{"compound": "FrOsF6", "space_group": "R-3m", "method": "DFT-r2SCAN", "remark": "without LO-TO splitting", "highest phonon wavenumber at q = 0 (without LO–TO splitting) [cm⁻¹]": 675}
{"compound": "Tl2SnPbS3", "space_group": "Cm", "method": "LC-ωPBE+SOC", "remark": "doubtful: it relaxed to a cell whose proportions differ from the given one's by over 8%", "calculated VBM–CBM gap [eV]": 4.39}
{"compound": "hexagonal vanadium diboride", "method": "DFT-r2SCAN", "mass per unit volume [g/cc]": 5.180, "mean nearest-neighbour distance [Å]": 1.912, "length of lattice vector a [Å]": 2.985, "c-axis lattice parameter [Å]": 3.014, "average distance from V to its 12 nearest neighbors [Å]": 2.289, "measured": "density 5.1 g/cm³ (hexagonal, theoretical density), a = 3, c = 3.05 Å (AlB2 type, approximate)"}
{"compound": "MgGaAlSe2Te2", "space_group": "C2", "method": "PET-MAD-S 1.6 (machine-learned potential)", "remark": "without LO-TO splitting", "highest phonon wavenumber at q = 0 (without LO–TO splitting) [cm⁻¹]": 346}